Simulation summary

HSE06@PBE gives defect chalcopyrite CdGa2S4 [I-4] (+3% uniaxial strain along [100]) a theoretical band gap of 3.1 eV. In experiments on unstrained CdGa2S4 (defect chalcopyrite, I-4), the band gap is 3.44 eV (298 K).